Simulation summary

Within PET-OMat-S (machine-learned potential), Ru2Ir2Co [R3m, No. 160] (uniaxial [0001] strain of +1.5%) is found to have a strain energy of 4.714 meV per atom and a σ (uniaxial, tension positive) of 7.232 GPa.